DFT results

NiAsO2 (P1) by r2SCAN+U → second-order elastic constant C24 2.0 GPa, second-order elastic constant C25 10.0 GPa, second-order elastic constant C26 5.0 GPa, second-order elastic constant C34 -2.1 GPa, second-order elastic constant C35 25.1 GPa, second-order elastic constant C36 1.3 GPa